Calculated properties

## hcp elemental iron(101̄1), 9.3 Å film
DFT (PBE) results
remark: doubtful
⟨d_NN⟩: 2.353 Å
slab thickness between the outermost nuclei: 7.604 Å
shortest nearest-neighbor distance: 2.298 Å

## Bi2OSe2 [P4/nmm], (100) surface, 4.0 Å film
DFT (PBEsol) results
⟨d_NN⟩: 2.450 Å
slab thickness between the outermost nuclei: 2.505 Å
shortest nearest-neighbor distance: 2.093 Å

## CoGeIrSi(100) [P2₁], 13.9 Å film
DFT (PBE) results
⟨d_NN⟩: 2.344 Å
slab thickness between the outermost nuclei: 13.14 Å
shortest nearest-neighbor distance: 2.276 Å

## α-zirconium nitride bromide, sheet, 2 layers
PBE+D3(BJ) results
⟨d_NN⟩: 2.346 Å
geometric thickness (center to center of the outermost atoms): 14.64 Å
mean spacing of neighbouring layers: 8.686 Å

## ordered Ge₀.₅Si₀.₅O₂(110) [C222₁], 5.0 Å film
DFT (PBEsol) results
⟨d_NN⟩: 1.661 Å
slab thickness between the outermost nuclei: 2.349 Å
shortest nearest-neighbor distance: 1.627 Å

## HfSTe [P3m1], sheet, 5 layers
PBE+D3(BJ) results
⟨d_NN⟩: 2.648 Å
geometric thickness (center to center of the outermost atoms): 28.20 Å
mean spacing of neighbouring layers: 6.243 Å

## cubic zirconium mononitride(001), 4.6 Å film
DFT (PBEsol) results
⟨d_NN⟩: 2.199 Å
slab thickness between the outermost nuclei: 2.285 Å
shortest nearest-neighbor distance: 2.199 Å

## tungsten silicide, (110) film, about 11 Å thick, with Mo for the outermost W
DFT (PBEsol) results
⟨d_NN⟩: 2.538 Å
geometric thickness (center to center of the outermost atoms): 9.072 Å
minimum distance d_min from a substitution site to any atom in the rest of the slab: 2.496 Å

## CdZn2SSe2 [P3m1], (11-20) surface, 4.0 Å film
DFT (PBEsol) results
⟨d_NN⟩: 2.341 Å
slab thickness between the outermost nuclei: 2.443 Å
shortest nearest-neighbor distance: 2.258 Å

## Rh₃Si₂, (0001) film, about 10 Å thick, with Pt for the outermost Rh
DFT (PBEsol) results
⟨d_NN⟩: 2.380 Å
geometric thickness (center to center of the outermost atoms): 8.068 Å
minimum distance d_min from a substitution site to any atom in the rest of the slab: 2.343 Å

## AlB3P2As2 [R3m], (11-20) surface, 8.5 Å film
DFT-LDA results
⟨d_NN⟩: 1.998 Å
slab thickness between the outermost nuclei: 8.025 Å
shortest nearest-neighbor distance: 1.887 Å

## KZnBi [P4/nmm], (100) surface, 7.1 Å film
DFT (PBEsol) results
⟨d_NN⟩: 2.994 Å
slab thickness between the outermost nuclei: 5.274 Å
shortest nearest-neighbor distance: 2.719 Å

## GdSb, (001) film, about 9 Å thick, with La for the outermost Gd
DFT-LDA results
⟨d_NN⟩: 3.060 Å
geometric thickness (center to center of the outermost atoms): 6.254 Å
minimum distance d_min from a substitution site to any atom in the rest of the slab: 3.060 Å

## InGaN2 [I-42d], (110) surface, 6.8 Å film
DFT (PBE) results
⟨d_NN⟩: 1.966 Å
slab thickness between the outermost nuclei: 5.435 Å
shortest nearest-neighbor distance: 1.870 Å

## AuCd-type MoPt(001), 9.8 Å film
DFT-LDA results
⟨d_NN⟩: 2.677 Å
slab thickness between the outermost nuclei: 7.872 Å
shortest nearest-neighbor distance: 2.661 Å

## FePTa(001) [Pnma], 10.3 Å film
DFT (PBEsol) results
remark: doubtful
⟨d_NN⟩: 2.337 Å
slab thickness between the outermost nuclei: 9.076 Å
shortest nearest-neighbor distance: 2.203 Å

## C₂TaTi(110) [P4/mmm], 4.4 Å film
DFT (PBEsol) results
⟨d_NN⟩: 2.135 Å
slab thickness between the outermost nuclei: 2.264 Å
shortest nearest-neighbor distance: 2.125 Å

## beta-lithium aluminide(110), 6.7 Å film
DFT (PBE) results
⟨d_NN⟩: 2.715 Å
slab thickness between the outermost nuclei: 4.821 Å
shortest nearest-neighbor distance: 2.673 Å

## Mg₂N₄SiSn(100) [I4̄], 9.4 Å film
DFT (PBEsol) results
⟨d_NN⟩: 1.865 Å
slab thickness between the outermost nuclei: 8.605 Å
shortest nearest-neighbor distance: 1.728 Å

## Ag₃Au(112̄0) [R3̄m], 7.2 Å film
DFT (PBEsol) results
⟨d_NN⟩: 2.786 Å
slab thickness between the outermost nuclei: 5.611 Å
shortest nearest-neighbor distance: 2.756 Å

## VSnSe4 [C2/m], sheet, 1 layer
PBE+D3(BJ) results
⟨d_NN⟩: 2.545 Å
geometric thickness (center to center of the outermost atoms): 3.160 Å
cell length a: 3.501 Å
lattice parameter b: 6.592 Å

## ordered SnS₁.₅Se₀.₅ [Cm], sheet, 2 layers
PBE+D3(BJ) results
⟨d_NN⟩: 2.606 Å
geometric thickness (center to center of the outermost atoms): 9.066 Å
mean spacing of neighbouring layers: 5.845 Å

## CaCd2P2 [P-3m1], (11-20) surface, 4.3 Å film
DFT (r2SCAN) results
⟨d_NN⟩: 2.626 Å
slab thickness between the outermost nuclei: 2.305 Å
shortest nearest-neighbor distance: 2.567 Å

## monoclinic Cu2GeS3 [Cc], (010) surface, 5.6 Å film
DFT (r2SCAN) results
⟨d_NN⟩: 2.218 Å
slab thickness between the outermost nuclei: 4.239 Å
shortest nearest-neighbor distance: 2.176 Å